the first transition state in the aqueous cleavage of the Ti-O bond of Ti(OH)3-OTi(OH)3 (a cluster model of TiO2) by H3PO4, no further explicit waters, etchant at 1 mol/L, a path on which the metal first binds the new group; at this point: Ti-O forms | ωB97M-V/SMD//B3LYP-D4 | Wiberg bond order (WBO) of the titanium–oxygen bond to the leaving group 0.92 | intrinsic atomic orbital partial charge on the central titanium atom 1.52 e | IAO charge on the leaving O -0.75 e | WBI of the forming Ti–O bond 0.08
second TS in the aqueous Ti-O bond-breaking reaction between HF and the Ti(OH)3-OTi(OH)3 cluster model of TiO2, 6 further explicit waters, etchant at 1 mol/L, a path on which the metal first binds the new group; at this point: Ti-O breaks | ωB97M-V/SMD//B3LYP-D4 | Wiberg bond order (WBO) of the titanium–oxygen bond to the leaving group 0.04 | intrinsic atomic orbital partial charge on the central titanium atom 1.43 e | IAO charge on the leaving O -0.69 e
the first transition state in the aqueous cleavage of the Ti-N bond of Ti(OH)3-NHTi(OH)3 (a cluster model of the oxidised surface of a nitride of Ti) by H3PO4, 3 further explicit waters, etchant at 1 mol/L, a path on which the metal first binds the new group; at this point: Ti-O forms | ωB97M-V/SMD//B3LYP-D4 | WBI of the forming Ti–O bond 0.07
third intermediate in the aqueous cleavage of the Ti-O bond of TiF3-OSi(OH)3 (a cluster model of a silicate of Ti) by HF2⁻, 3 further explicit waters, etchant at 1 mol/L, a path on which the metal first binds the new group; at this point: with the bond whole and a new group other than water on the metal | ωB97M-V/SMD//B3LYP-D4 | Wiberg bond order (WBO) of the titanium–oxygen bond to the leaving group 0.27 | intrinsic atomic orbital partial charge on the central titanium atom 1.66 e | IAO charge on the leaving O -0.89 e
first intermediate in the cleavage of the Ti–O bond of the TiO2 cluster model Ti(OH)3-OTi(OH)3 by HF in aqueous solution, no further explicit waters, etchant at 1 mol/L, a path on which the metal first binds the new group; at this point: with the bond whole and a new group other than water on the metal | ωB97M-V/SMD//B3LYP-D4 | Wiberg bond order (WBO) of the titanium–oxygen bond to the leaving group 0.85 | intrinsic atomic orbital partial charge on the central titanium atom 1.56 e | IAO charge on the leaving O -0.75 e | Wiberg bond index (WBI) for the new Ti-F bond 0.77